Calculations on H2 adsorbed on fluorinated monoclinic ZrO2(-111), with 18.0 F per nm² (coverage 0.75 per nm², intact) with r2SCAN+rVV10 (remark: the surface is metastable, as it has a lower form) yield a smallest interatomic distance between non-bonded adsorbate H and surface Zr atoms of 3.10 Å and a largest change in H–H bond distance upon adsorption of 0.005 Å.